compound  space group  method  formation energy per lithium atom in the random phase approximation [eV]
Li9Sn2Si  P-3m1  derived from the RPA on formation and cohesion (on PBEsol's orbitals)  -0.49
Li3In  Fm-3m  derived from the RPA on formation and cohesion (on PBEsol's orbitals)  -0.32